| formula | symmetry | method | density [g/cm³] | energy above competing phases [meV/atom] | cohesive energy [eV/atom] | states at Fermi level [per eV per atom] |
|---|---|---|---|---|---|---|
| Ag3Ni3TeO8 | C2/m | r2SCAN meta-GGA | 6.48 | 25 | 4.03 | 0.21 |